DFT results

| formula | case | method | remark | (+1/-1) charge transition level above the VBM of monoclinic HfO2 [eV] |
|---|---|---|---|---|
| O vacancy with added F near the interface of monoclinic HfO2(001) on amorphous SiO2 | a-SiO2 side of interface 1, d = 2.0 Å | hybrid DFT (HSE06) | one site in one model; this method missed its lab check | 4.81 |